CSn11 (P3m1) by r²SCAN -> ρ_calc 5.677 g/cm3, average nearest-neighbor distance ⟨d_NN⟩ 2.681 angstrom, unit cell dimension a 4.471 angstrom, c 22.27 angstrom, Sn-site bond distance averaged over the first neighbor shell 2.777 angstrom
MoAu (Pmmn) by r²SCAN -> ρ_calc 14.69 g/cm3, average nearest-neighbor distance ⟨d_NN⟩ 2.732 angstrom, unit cell dimension a 3.323 angstrom, lattice parameter b 3.324 angstrom, c 5.994 angstrom, average distance from the Mo site to its 12 nearest neighbors 2.895 angstrom
Ga3InSb5Tl (R3m) by r²SCAN -> ρ_calc 5.945 g/cm3, average nearest-neighbor distance ⟨d_NN⟩ 2.697 angstrom, unit cell dimension a 4.473 angstrom, c 55.00 angstrom, average distance from the Tl site to its 4 nearest neighbors 2.831 angstrom
FHLi2 (C2/m) by GGA-PBEsol -> ρ_calc 1.753 g/cm3, average nearest-neighbor distance ⟨d_NN⟩ 1.988 angstrom, unit cell dimension a 4.911 angstrom, lattice parameter b 8.486 angstrom, c 4.899 angstrom, conventional unit cell angle β 109.4 °
AuSn (Fm-3m) by r²SCAN -> ρ_calc 11.38 g/cm3, average nearest-neighbor distance ⟨d_NN⟩ 2.845 angstrom, unit cell dimension a 5.691 angstrom, average distance from the Au site to its 13 nearest neighbors 3.480 angstrom; vs measured: AuSn (NiAs type, P63/mmc): density = 11.6 g/cm³
Au2Cu9Pt (P-3m1) by r²SCAN -> ρ_calc 12.52 g/cm3, average nearest-neighbor distance ⟨d_NN⟩ 2.607 angstrom, unit cell dimension a 5.254 angstrom, c 6.439 angstrom, average distance from the Pt site to its 12 nearest neighbors 2.613 angstrom
InY2Zn (Fm-3m), (110) in-plane biaxial strain of +1.5% by r²SCAN -> ρ_calc 5.887 g/cm3, average nearest-neighbor distance ⟨d_NN⟩ 3.174 angstrom, smallest first-neighbour distance of yttrium 3.171 angstrom, longest center-to-vertex distance in the Y coordination polyhedron 3.231 angstrom, strain component in the direction normal to (110) -0.868 %
C3MoNbTa (P-3m1) by r²SCAN -> ρ_calc 10.30 g/cm3, average nearest-neighbor distance ⟨d_NN⟩ 2.210 angstrom, unit cell dimension a 3.140 angstrom, c 15.32 angstrom, average distance from the Mo site to its 6 nearest neighbors 2.206 angstrom
BCuHgS4Zn (I-4) by HSE -> ρ_calc 5.402 g/cm3, average nearest-neighbor distance ⟨d_NN⟩ 2.115 angstrom, unit cell dimension a 5.376 angstrom, c 9.966 angstrom, average bond length from Hg to its 4 closest atoms 2.565 angstrom, average bond length from Zn to its 4 closest atoms 2.348 angstrom
HgO6Sn2Zn (R3) by r²SCAN -> ρ_calc 8.280 g/cm3, average nearest-neighbor distance ⟨d_NN⟩ 2.062 angstrom, unit cell dimension a 5.429 angstrom, c 14.13 angstrom, average distance from the Sn site to its 6 nearest neighbors 2.075 angstrom
ordered Rb0.5Li0.5I (Immm) by r²SCAN -> ρ_calc 3.587 g/cm3, average nearest-neighbor distance ⟨d_NN⟩ 2.992 angstrom, unit cell dimension a 4.670 angstrom, lattice parameter b 8.236 angstrom, c 16.67 angstrom, average bond length from Rb to its 16 closest atoms 4.261 angstrom
Au8HfW (Cmmm) by r²SCAN -> ρ_calc 18.32 g/cm3, average nearest-neighbor distance ⟨d_NN⟩ 2.875 angstrom, unit cell dimension a 4.175 angstrom, lattice parameter b 20.16 angstrom, c 4.176 angstrom, average distance from the Hf site to its 12 nearest neighbors 2.891 angstrom
Ag3AuS2 (R-3m) by GGA-PBEsol -> ρ_calc 6.586 g/cm3, average nearest-neighbor distance ⟨d_NN⟩ 2.292 angstrom, unit cell dimension a 7.828 angstrom, c 8.333 angstrom, average distance from the Au site to its 2 nearest neighbors 2.267 angstrom; vs measured: Ag3AuS2 (uytenbogaardtite, R-3c): density = 8.3 g/cm³
zinc telluride (ZnTe) (R3m) by r²SCAN -> ρ_calc 5.607 g/cm3, average nearest-neighbor distance ⟨d_NN⟩ 2.646 angstrom, unit cell dimension a 4.318 angstrom, c 42.48 angstrom, average distance from the Te site to its 4 nearest neighbors 2.648 angstrom; vs measured: ZnTe (sphalerite type, F-43m): density = 5.641 g/cm³ (298 K, X-ray diffraction)
BiInTe2 (R-3m) by r²SCAN -> ρ_calc 7.130 g/cm3, average nearest-neighbor distance ⟨d_NN⟩ 3.209 angstrom, unit cell dimension a 4.550 angstrom, c 22.56 angstrom, average distance from the Bi site to its 6 nearest neighbors 3.188 angstrom
Ba4Li3AgAs4 (Imm2) by r²SCAN -> ρ_calc 4.929 g/cm3, average nearest-neighbor distance ⟨d_NN⟩ 2.924 angstrom, unit cell dimension a 4.625 angstrom, lattice parameter b 17.79 angstrom, c 8.004 angstrom, average distance from the As site to its 3 nearest neighbors 2.669 angstrom
Mg6Zn2N (P4/mmm) by r²SCAN -> ρ_calc 3.103 g/cm3, average nearest-neighbor distance ⟨d_NN⟩ 2.467 angstrom, unit cell dimension a 4.254 angstrom, c 8.591 angstrom, Mg-site bond distance averaged over the first neighbor shell 2.820 angstrom
HfS3SnTe (P3m1) by r²SCAN+D3(BJ) -> ρ_calc 5.751 g/cm3, average nearest-neighbor distance ⟨d_NN⟩ 2.627 angstrom, unit cell dimension a 3.743 angstrom, c 12.40 angstrom, average distance from the Hf site to its 6 nearest neighbors 2.567 angstrom
B6Mo2Y (P6/mmm) by r²SCAN -> ρ_calc 6.615 g/cm3, average nearest-neighbor distance ⟨d_NN⟩ 1.972 angstrom, unit cell dimension a 5.338 angstrom, c 3.516 angstrom, average distance from the Mo site to its 12 nearest neighbors 2.489 angstrom
AlSiSrZn2 (I4mm) by r²SCAN -> ρ_calc 4.585 g/cm3, average nearest-neighbor distance ⟨d_NN⟩ 2.687 angstrom, unit cell dimension a 4.289 angstrom, c 10.77 angstrom, average distance from the Al site to its 5 nearest neighbors 2.578 angstrom
Ge2HfV (Imm2) by r²SCAN -> ρ_calc 8.742 g/cm3, average nearest-neighbor distance ⟨d_NN⟩ 2.581 angstrom, unit cell dimension a 3.106 angstrom, lattice parameter b 3.651 angstrom, c 12.55 angstrom, average distance from the V site to its 6 nearest neighbors 2.548 angstrom
Cd3LuY2 (P-3m1) by r²SCAN -> ρ_calc 7.487 g/cm3, average nearest-neighbor distance ⟨d_NN⟩ 3.187 angstrom, unit cell dimension a 5.245 angstrom, c 6.423 angstrom, average bond length from Y to its 8 closest atoms 3.210 angstrom, average bond length from Lu to its 8 closest atoms 3.216 angstrom
Ag3Co3S5Se (Cm) by r²SCAN -> ρ_calc 5.808 g/cm3, average nearest-neighbor distance ⟨d_NN⟩ 2.287 angstrom, unit cell dimension a 5.852 angstrom, lattice parameter b 10.13 angstrom, c 7.397 angstrom, conventional unit cell angle β 105.3 °
Sn6SiS2O6 (R3m) by r²SCAN+rVV10 -> ρ_calc 4.819 g/cm3, average nearest-neighbor distance ⟨d_NN⟩ 2.000 angstrom, unit cell dimension a 7.300 angstrom, c 20.17 angstrom, average distance between each O atom and its closest neighbour 1.855 angstrom, average distance between each S atom and its closest neighbour 2.339 angstrom